{"formula": "orthorhombic PdSn5", "sg": "Fmmm", "case": "Ga substituting for Sn (site 1 of 3), 1 in 20", "xc": "DFT-PBEsol", "substitution energy E_sub [eV]": 0.07}
{"formula": "Ta4ZnGaC2", "sg": "P-6m2", "case": "(11-20) surface, 7.7 Å film", "xc": "SevenNet-l3i5 (machine-learned potential)", "surface formation energy [J/m^2]": 2.20}
{"formula": "hexagonal Ti4AlC2S (11-20) surface", "sg": "P-6m2", "case": "4.7 Å film", "xc": "DFT-PBEsol", "work function [eV]": 3.87}
{"formula": "trigonal IrSn", "sg": "P-3m1", "case": "Fe substituting for Sn, 1 in 18", "xc": "r2SCAN+rVV10", "remark": "doubtful", "net spin magnetization integrated over the cell [Bohr magnetons]": 4.331}
{"formula": "Ga3Al3N4P2", "sg": "P-4m2", "xc": "DFT-r2SCAN", "cell length a [Å]": 3.410, "cell parameter along the c axis [Å]": 13.96}
{"formula": "wolframite-type NiMoO4", "case": "Re substituting for Ni, 1 in 4", "xc": "DFT-r2SCAN", "remark": "not the ground state; doubtful: the result may have an error that comes from the set-up or the analysis", "maximum site-projected spin moment [Bohr magnetons]": 1.588}
{"formula": "Sr2CoPdN", "sg": "P4/mmm", "xc": "DFT-r2SCAN", "N(E) within ~0.4 eV of EF [states/eV per atom]": 0.423}
{"formula": "orthorhombic RbNbS3 (110) surface", "sg": "Cmc21", "case": "12.2 Å film", "xc": "DFT-HSE06", "E_vac − E_CBM [eV]": 4.14}
{"formula": "tetragonal MgLaZn2In (100) surface", "sg": "I-4m2", "case": "6.6 Å film", "xc": "DFT-PBEsol", "work function [eV]": 3.70}
{"formula": "rhombohedral RbK2BiI6", "sg": "R3", "xc": "DFT-PBEsol", "calculated max. energy gap near EF [eV]": 3.019, "calculated HOMO-LUMO gap [eV]": 3.019}
{"formula": "tetragonal HfTi3C2N2", "sg": "P4mm", "xc": "PBEsol+DMFT", "long-time d-shell moment in the paramagnet (maximum over sites) [Bohr magnetons]": 0.102, "maximum equal-time d-shell moment [Bohr magnetons]": 1.491}
{"formula": "triclinic Sr3Zn3Ga (001) surface", "sg": "P-1", "case": "14.6 Å film", "xc": "DFT-HSE06", "calculated VBM–CBM gap [eV]": 0.00}